Calculated properties

| compound | space group | functional | result |
|---|---|---|---|
| Zr3SSe5 | Cm | r2SCAN+D3(BJ) | cell volume per atom 25.1 A^3/atom |
| NbRu2Zn | Fm-3m | HSEsol | incompressibility 258 GPa |